DFT results

monoclinic WP2 by HSE03 => near-Fermi-level density of states (DOS, window half-width ≈ 0.4 eV) 0.251 states/eV per atom
cubic LiTiFePt (space group F-43m), substitutional scandium impurity at the titanium site, substitution level 1/8 by GGA-PBEsol => unit-cell edge length a 5.914 Å, avg. dopant–NN distance (8 neighbors) 2.631 Å, volume change per atom 1.753 %
V3Al (space group Pm-3n), Mo substituting for Al, 1 in 8 by r²SCAN => unit-cell edge length a 4.787 Å, avg. dopant–NN distance (12 neighbors) 2.680 Å, volume change per atom 0.015 %
Sr2ScRuO6 (space group C2/m), neutral O interstitial, 30-atom cell by r²SCAN (remark: not the ground state) => net spin magnetisation per cell 9 μB, maximum site-projected spin moment 1.730 μB
monoclinic PtPd5 (space group C2/m), (010) surface plane, 4.1 Å thick film by r²SCAN => mean nearest-neighbour distance 2.669 Å, film thickness t from the outermost nuclear positions 2.638 Å, minimum atomic pair distance r_min 2.637 Å
tetragonal Ta4In (space group I4/m), (001) surface plane, 3.5 Å thick film by HSE (remark: doubtful: it includes the strain energy of another functional's geometry) => γ_surf 2.32 J/m^2
pyrochlore Y2V2O7 by GGA-PBEsol => near-Fermi-level density of states (DOS, window half-width ≈ 0.4 eV) 0.478 states/eV per atom, spin polarization near E_F 97.79 %, maximum site-projected spin moment 0.870 μB
cubic NiGe2 (space group Fm-3m), (111) surface plane, 13.1 Å thick film by MACE-MPA-0 (machine-learned potential) => γ_surf 0.69 J/m^2
triclinic RbSbF3Br (space group P-1), (010) surface plane, 20.4 Å thick film by HSE => ionisation energy 6.59 eV
MgCd3S3Se (space group Pm) by r²SCAN => unit-cell edge length a 6.772 Å, b-axis lattice constant 4.170 Å, cell length c 7.226 Å
orthorhombic Cs2CaClI3 (space group Immm) by GGA-PBEsol => volume 44.4 Å3/atom
Y2Sc4AlN7 (space group R-3m), neutral Y vacancy, 42-atom cell by r²SCAN (remark: doubtful) => net spin magnetisation per cell 0.199 μB, maximum site-projected spin moment 0.044 μB
monoclinic Ag2AuGaF6 (space group C2/m), neutral oxygen interstitial defect, 30 atoms/cell by PBEsol+U => computed highest occupied to lowest unoccupied eigenvalue gap 0.198 eV
HfNiGe (space group P63mc), (10-10) surface, 10.5 Å film by r²SCAN => mean nearest-neighbour distance 2.474 Å, film thickness t from the outermost nuclear positions 9.411 Å, minimum atomic pair distance r_min 2.375 Å
monoclinic MoCo4 (space group C2/m) by CHGNet 0.3.0 (machine-learned potential) => Hill shear modulus 74.38 GPa, Hill-averaged Young's modulus 200.4 GPa, second-order elastic constant C11 291.3 GPa, second-order elastic constant C12 166.6 GPa, second-order elastic constant C13 194.7 GPa, second-order elastic constant C33 275.1 GPa
rhombohedral Cs3Na3As2 (space group R-3m) by GGA-PBEsol => volume 39.1 Å3/atom
trigonal Ga5AlN5As (space group P3), substitutional indium impurity at the gallium site (site 3 of 3), dopant: In, 6.67% by HSE => computed width of the largest electronic gap close to E_F 2.308 eV, computed highest occupied to lowest unoccupied eigenvalue gap 2.308 eV
Sb5Se8 (space group F-43m) by r²SCAN => near-Fermi-level density of states (DOS, window half-width ≈ 0.4 eV) 0.209 states/eV per atom
γ-Nb5Si3, substitutional lithium impurity at the silicon site, substitution level 1/12 by GGA-PBEsol (remark: doubtful: the average over energy may be far from the value at the Fermi level itself, and can even change the other way) => near-Fermi-level density of states (DOS, window half-width ≈ 0.4 eV) 0.666 states/eV per atom
tetragonal TiCo2Al (space group P4/mmm), substitutional niobium impurity at the titanium site, substitution level 1/8 by PBEsol+DMFT => largest persistent d-electron local moment in the paramagnet 0.316 μB, highest instantaneous on-site magnetic moment of the d electrons 1.719 μB
cubic Y4RhAl (space group F-43m), substitutional germanium impurity at the aluminum site, substitution level 1/4 by GGA-PBEsol => near-Fermi-level density of states (DOS, window half-width ≈ 0.4 eV) 0.843 states/eV per atom
Cd2HgSSe2 (space group P3m1), Te substituting for Se (next to 1 Cd and 3 Hg), 1 in 8 by HISS => computed width of the largest electronic gap close to E_F 1.120 eV, computed highest occupied to lowest unoccupied eigenvalue gap 1.120 eV
monoclinic Sn4SiGe5 (space group Cm), substitutional antimony impurity at the tin site (site 2 of 4), substitution level 1/12 by r²SCAN => unit-cell edge length a 14.11 Å, b-axis lattice constant 4.277 Å, cell length c 10.43 Å, avg. dopant–NN distance (4 neighbors) 2.688 Å, volume change per atom 0.781 %
Y5ScIn2N2 (space group I4/mmm) by r²SCAN => volume 21.5 Å3/atom
B2 PdCu (space group Pm-3m) by LDA => near-Fermi-level density of states (DOS, window half-width ≈ 0.4 eV) 1.131 states/eV per atom
tetragonal AgBGeO4 (space group I-4) by GGA-PBEsol (remark: doubtful) => harmonic average of the effective mass of holes over crystal directions 2.959 m0
monoclinic CoCu2Al4 (space group Cm) by HISS => near-Fermi-level density of states (DOS, window half-width ≈ 0.2 eV) 0.228 states/eV per atom
tetragonal Ni9GeSb2 (space group P4/mmm), substitutional platinum impurity at the nickel site (site 4 of 4), dopant: Pt, 11.1% by PBEsol+DMFT => largest persistent d-electron local moment in the paramagnet 0.112 μB, highest instantaneous on-site magnetic moment of the d electrons 1.015 μB
monoclinic CaAuGa (space group C2/m), (100) surface plane, 7.7 Å thick film by SCAN+rVV10 (remark: doubtful: it includes the strain energy of another functional's geometry) => γ_surf 1.20 J/m^2
MgSnCoF6 (space group P312), (11-20) surface, 5.3 Å film by r²SCAN+rVV10 (remark: doubtful: it includes the strain energy of another functional's geometry) => γ_surf 0.50 J/m^2
FeCoZn, (110) slab, approximately 10 Å thick, with Ir on the outermost Co sites by GGA-PBEsol => magnetic moment per atom 1.17 μB/atom
monoclinic Ag2Sb2SeS5 (space group Cm) by r²SCAN => enthalpy of formation -0.14 eV/atom